Computed values

ordered ZnSe₀.₈Te₀.₂ (11-20) surface (space group R3m, #160), 4.0 Å thick by SCAN -> E_vac − E_VBM 5.84 eV